DFT results

a K₃P(0001)/MgAl₂O₄(111) stack, fit 2 was studied in r2SCAN+rVV10 with HSE06 band edges, where its barrier height for holes going from K₃P to MgAl₂O₄ equals 1.26 eV and its barrier height for electrons going from MgAl₂O₄ to K₃P equals -5.14 eV.

Within r2SCAN+rVV10, ScAuSn(110) on SnO₂(100) is found to have an interfacial work of separation of 2.21 J/m^2, a shortest interatomic distance across the interface of 1.97 angstrom and an interfacial dipole shift of -1.45 eV.

F-43m ZnS(111)B on R-3m SrUO4(01-12), fit 3 was studied in r2SCAN+rVV10 with HSE06 band edges, where its barrier height for holes going from ZnS to SrUO₄ equals 1.05 eV and its barrier height for electrons going from SrUO₄ to ZnS equals 1.10 eV.

Within r2SCAN+rVV10 with HSE06 band edges, a CdSiAs₂(101)/AlSb(100) stack is found to have a barrier height for holes going from CdSiAs₂ to AlSb of -0.207 eV and a barrier height for electrons going from AlSb to CdSiAs₂ of -0.308 eV.

Within r2SCAN+rVV10 with HSE06 band edges, 1L MoSe₂ contacted by Tl(0001) (remark: this method failed a lab check: a barrier's change between two contacts, against spectra) is found to have a Schottky barrier Φn of 0.335 eV and a Schottky barrier Φp of 1.47 eV.

Al0.4375Ga0.5625As/Si0.125Ge0.875 on GaAs(110) was studied in HSE06 + spin-orbit coupling (remark: this method failed a lab check: barrier for electrons), where its barrier height for electrons going from Al₀.₄₃₇₅Ga₀.₅₆₂₅As to Si₀.₁₂₅Ge₀.₈₇₅ equals -0.361 eV.

a ZrSeS/WS₂ heterobilayer was studied in r2SCAN+rVV10, where its interlayer binding energy per unit area equals 15.6 meV/Å², its separation between the two sheets equals 3.36 angstrom and its dipole-induced potential step at the interface equals 0.0690 eV.

Fm-3m Al(100) on Im-3m W(100) was studied in r2SCAN+rVV10, where its interfacial work of separation equals 4.85 J/m^2, its shortest interatomic distance across the interface equals 2.64 angstrom and its work function difference (Al minus W) equals -0.0540 eV.

Sc₂Sn [Pnma] was studied in r²SCAN, where its relative mass increase Δm/m0 for the first Mg uptake step equals 3.9 %.

Within r2SCAN+rVV10 with HSE06 band edges, Pmc21 ScAlN2(100) [wurtzite (11-20)] on P63/mmc MoSe2(0001) is found to have a barrier height for holes going from ScAlN₂ to MoSe₂ of 0.665 eV and a barrier height for electrons going from MoSe₂ to ScAlN₂ of 3.47 eV.

Re(0001) on SiO₂(101) [P4₁2₁2] was studied in r2SCAN+rVV10, where its shortest interatomic distance across the interface equals 2.08 angstrom and its interfacial dipole shift equals -2.00 eV.

Within r2SCAN+rVV10 with HSE06 band edges, Fm-3m NiO(100) on P4/nmm LaCuOS(001) is found to have a barrier height for holes going from NiO to LaCuOS of -1.47 eV and a barrier height for electrons going from LaCuOS to NiO of 0.306 eV.

Within r2SCAN+rVV10 with HSE06 band edges, an orthorhombic BiVO₄(010)/Sb₂Te₃(0001) stack is found to have a barrier height for holes going from BiVO₄ to Sb₂Te₃ of -2.99 eV and a barrier height for electrons going from Sb₂Te₃ to BiVO₄ of 0.351 eV.

Within r2SCAN+rVV10, NbBO₄(110) on monoclinic Al₂O₃(100) is found to have an interfacial work of separation of 0.646 J/m^2, a shortest interatomic distance across the interface of 1.90 angstrom and an interfacial dipole shift of 0.698 eV.

Within r2SCAN+rVV10, Pb(111) on YPt₂(111) is found to have an interfacial work of separation of 1.96 J/m^2, a shortest interatomic distance across the interface of 2.80 angstrom and a work function difference (Pb minus YPt₂) of -0.148 eV.

Within r2SCAN+rVV10 with HSE06 band edges, a Na₂PtO₂(010)/YScO₃(001) stack, fit 4 is found to have a barrier height for holes going from Na₂PtO₂ to YScO₃ of 1.38 eV and a barrier height for electrons going from YScO₃ to Na₂PtO₂ of -1.74 eV.

Within r2SCAN+rVV10, Na(110) on TaSe₃(10-1) is found to have an interfacial work of separation of 1.14 J/m^2, a shortest interatomic distance across the interface of 2.79 angstrom and a work function difference (Na minus TaSe₃) of -2.36 eV.

Within r2SCAN+rVV10, Pb(110) on Co₂MnSn(110) is found to have an interfacial work of separation of 1.58 J/m^2, a shortest interatomic distance across the interface of 2.65 angstrom and a work function difference (Pb minus Co₂MnSn) of -0.672 eV.

WC(10-10) on Cu₂ZnSnSe₄(100) was studied in r2SCAN+rVV10 (remark: this method failed a lab check: work of separation), where its interfacial work of separation equals 1.45 J/m^2.

KF(H₂O)₂ (2L) was studied in r2SCAN+rVV10, where its work of adhesion equals 0.778 J/m^2, its interlayer shear force constant per unit area equals 47.2 GPa/nm and its interlayer gap measured between outermost atom centers equals 0.321 angstrom.

Within HSE06 + spin-orbit coupling, In0.6875Al0.0625Ga0.25As/In0.5Ga0.5As on InP(001) is found to have a barrier height for electrons going from In₀.₆₈₇₅Al₀.₀₆₂₅Ga₀.₂₅As to In₀.₅Ga₀.₅As of 0.0377 eV, a barrier height for holes going from In₀.₆₈₇₅Al₀.₀₆₂₅Ga₀.₂₅As to In₀.₅Ga₀.₅As of 0.0359 eV, a calculated band gap of In₀.₆₈₇₅Al₀.₀₆₂₅Ga₀.₂₅As of 0.578 eV and a calculated band gap of In₀.₅Ga₀.₅As of 0.652 eV.

HfGeO₄(001) on Xe(100) was studied in r2SCAN+rVV10, where its interfacial work of separation equals 0.149 J/m^2, its shortest interatomic distance across the interface equals 3.48 angstrom and its interfacial dipole shift equals 0.114 eV.

a WSTe/Mo₀.₂₅W₀.₇₅S₂ heterobilayer was studied in r2SCAN+rVV10 with HSE06 band edges, where its barrier height for electrons going from Mo₀.₂₅W₀.₇₅S₂ to WSTe equals 0.899 eV.

Within r2SCAN+rVV10, Ni₃Ge(110) on CsPbF₃(110) (remark: this method failed a lab check: work of separation) is found to have an interfacial work of separation of 0.961 J/m^2.